DFT results

With r²SCAN+rVV10, we obtain for a free-standing (110) film of 5 cation layers cut from zinc blende (F-43m) AlN (bare slab, Miller indices for a 4.4 × 4.4 × 4.4 Å cell) (remark: this method missed its lab check) an interlayer relaxation between cation layers 1 and 2 relative to the bulk (numbered from the surface, averaged over both faces) of -15.1 % and an interlayer relaxation between cation layers 2 and 3 relative to the bulk (numbered from the surface, averaged over both faces) of 2.9 %. Calculations on a Ga atom (bonded to 4 O at 1.86 to 1.93 Å) in amorphous InGaZnO4 (non-defective cell, melt-quench realization 4) with LAK on r²SCAN geometries (remark: such values missed their lab check; a learned potential made the glass) yield a gallium-71 quadrupolar coupling C_Q of 14.8 MHz.